hexagonal close-packed metallic silver, biaxially strained by +0.5% in the (0001) plane; r2SCAN (remark: doubtful); E_strain: 0.378 meV per atom
rocksalt magnesium monoxide, +1.5% [110]/[001] shear strain; MACE-MPA-0 (machine-learned potential); E_strain: 0.919 meV per atom; shear stress: 2.038 GPa
Ta2NbN3 (space group R32), +1.2% biaxial strain in the (0001) plane; MACE-MPA-0 (machine-learned potential); E_strain: 7.854 meV per atom; direction-averaged in-plane stress σip (positive for tension): 9.521 GPa
W (wolfram) (space group Im-3m, cubic), biaxially strained by -3% in the (001) plane; GFN1-xTB (tight binding); E_strain: 41.70 meV per atom; direction-averaged in-plane stress σip (positive for tension): -13.09 GPa
delafossite ScCuO2 (space group R-3m, rhombohedral), biaxially strained by +1% in the (10-10) plane; PET-MAD-S 1.6 (machine-learned potential); E_strain: 2.623 meV per atom; direction-averaged in-plane stress σip (positive for tension): 3.307 GPa
marcasite-type iron diselenide, uniaxially strained by -2% along [001]; PBEsol; E_strain: 4.506 meV per atom; uniaxial stress (tension positive): -4.445 GPa
Na (space group Im-3m), +6.75% shear strain between [110] and [001]; SevenNet-l3i5 (machine-learned potential); E_strain: 2.265 meV per atom; shear stress: 0.295 GPa
Zn2SSe (space group P-4m2), +4.5% biaxial strain in the (001) plane, other dimensions held; Stillinger-Weber (force field); E_strain: 44.92 meV per atom; direction-averaged in-plane stress σip (positive for tension): 6.997 GPa
Na2HgO2 (space group I4/mmm, tetragonal), biaxially strained by -1.5% in the (001) plane; PBE+D3(BJ); E_strain: 2.505 meV per atom; direction-averaged in-plane stress σip (positive for tension): -1.565 GPa
rocksalt common salt (space group Fm-3m, cubic), biaxially strained by -0.75% in the (001) plane; optB88-vdW; E_strain: 0.836 meV per atom; direction-averaged in-plane stress σip (positive for tension): -0.551 GPa
ordered Sc0.5Al0.5N (space group R-3m, rhombohedral), +1.12% [0001]/[11-20] shear strain; PBE; E_strain: 0.518 meV per atom; shear stress: 1.481 GPa
PtS (space group P42/mmc), -2.25% uniaxial strain along [001]; LDA; E_strain: 5.821 meV per atom; uniaxial stress (tension positive): -4.553 GPa
CaZn2Sb2 (space group P-3m1, trigonal), -1.5% biaxial strain in (0001), no Poisson relaxation; SevenNet-l3i5 (machine-learned potential); E_strain: 3.664 meV per atom; direction-averaged in-plane stress σip (positive for tension): -1.535 GPa
AlB3N4 (space group P-4m2, tetragonal), -2.25% biaxial strain in (100), no Poisson relaxation; PBE+D3(BJ); E_strain: 20.27 meV per atom; direction-averaged in-plane stress σip (positive for tension): -21.51 GPa
ordered Mg0.5Zn0.5O (space group P4/mmm, tetragonal), biaxially strained by +2.4% in the (110) plane; WC; E_strain: 8.604 meV per atom; direction-averaged in-plane stress σip (positive for tension): 5.656 GPa
BaAlGeH (space group P3m1), +2% biaxial strain in the (0001) plane; CHGNet 0.3.0+D3(BJ) (machine-learned potential); E_strain: 3.410 meV per atom; direction-averaged in-plane stress σip (positive for tension): 1.378 GPa
B2AsSb (space group P-4m2, tetragonal), +3% biaxial strain in (100), no Poisson relaxation; PBEsol; E_strain: 25.74 meV per atom; direction-averaged in-plane stress σip (positive for tension): 8.287 GPa
WC-type zirconium monotelluride, uniaxially strained by +1.2% along [0001]; r2SCAN; E_strain: 1.398 meV per atom; uniaxial stress (tension positive): 1.566 GPa
cubic potassium metatantalate, biaxially strained by -3.6% in the (001) plane; PBE; E_strain: 56.75 meV per atom; direction-averaged in-plane stress σip (positive for tension): -21.05 GPa
diamond (carbon), +2% biaxial strain in (001), no Poisson relaxation; GFN1-xTB (tight binding); E_strain: 17.73 meV per atom; direction-averaged in-plane stress σip (positive for tension): 24.53 GPa
NaN3 (space group R-3m), +1.6% biaxial strain in the (0001) plane, other dimensions held; PET-OMAD-S (machine-learned potential); E_strain: 1.091 meV per atom; direction-averaged in-plane stress σip (positive for tension): 0.739 GPa
wurtzite zinc monosulfide, biaxially strained by -3% in the (0001) plane; Stillinger-Weber (force field); E_strain: 17.61 meV per atom; direction-averaged in-plane stress σip (positive for tension): -5.861 GPa
CaMg2Sb2 (space group P-3m1), -0.5% biaxial strain in the (0001) plane; PET-OMAD-S+D3(BJ) (machine-learned potential); E_strain: 0.426 meV per atom; direction-averaged in-plane stress σip (positive for tension): -0.520 GPa
ordered Si0.5Ge0.25Sn0.25 (space group P-4m2, tetragonal), biaxially strained by -2% in the (001) plane; GFN1-xTB (tight binding); E_strain: 6.092 meV per atom; direction-averaged in-plane stress σip (positive for tension): -1.944 GPa